Simulation summary

## F-precovered (4.8 atoms/nm²) Si termination of tetragonal WSi2(112) with one H adatom added, slab area 1.24 × 10⁻¹⁴ cm² per cell
optB88-vdW//rev-vdW-DF2 results
remark: the same calculation in rev-vdW-DF2 missed its lab check on clean surfaces
formation energy (against H2(g)): -0.27 eV
change in adsorption energy from the clean surface (positive if weaker): 0.31 eV

## interstitial oxygen near the interfaces of SiO2 with the two polar faces of GaN, 3.0 Å into the GaN from interface 1, the Ga face, (0001), of GaN against SiO2, bonded to 4 Ga at charge +2, bonded to 3 Ga + 1 N at charge 0, Fermi level at the VBM of GaN, against O2 molecules
DFT (r2SCAN) results
remark: one site in one model; includes a wider rearrangement of the stack; the defect moves or rebonds away from this site; not checked against measurements
formation energy (charge +2): -1.29 eV
formation energy (charge +1): -0.43 eV